[r2SCAN meta-GGA] Cd7SnS2Se6 [Cm], neutral vacancy on the Cd sublattice (site 6 of 7), 32-atom cell: mean outward shift of the defect site's first shell of neighbours = 0.067 Å, largest shift of a host atom = 0.196 Å
[r2SCAN meta-GGA] Cs2KRbTe2Se4 [Cm]: formation energy = -1.00 eV/atom
[HSE06 hybrid DFT] MgTiPd [P4/nmm], Nb atom occupying a Ti lattice site, 1 in 8: density of states within about 0.4 eV of the Fermi level = 0.432 states/eV per atom
[M11] Cs2ZnSi [Cmcm], neutral Cu at an interstitial site, 32-atom cell: calculated widest gap near the Fermi level = 4.359 eV, calculated gap between filled and empty levels = 4.359 eV, net spin moment of the cell = 1 μB, largest spin moment on one atom = 0.113 μB
[HSE06 hybrid DFT] YNbSn [P4/nmm], (100) surface, 10.4 Å film: calculated band gap = 0.00 eV
[r2SCAN meta-GGA] Sc3Zr3MnAs2 [P31m], neutral Mn on the As site, 27-atom cell: density of states within about 0.4 eV of the Fermi level = 0.924 states/eV per atom, spin polarisation near the Fermi level = 8.65 %, net spin moment of the cell = 5.774 μB, largest spin moment on one atom = 3.517 μB
[r2SCAN meta-GGA] MgMoN2 [P63/mmc], Ge atom occupying a Mg lattice site, 1 in 8: calculated gap between filled and empty levels = 0.197 eV
[B1WC] SrPtO3 [Cmcm], neutral H at an interstitial site, 30-atom cell (remark: doubtful): calculated widest gap near the Fermi level = 1.031 eV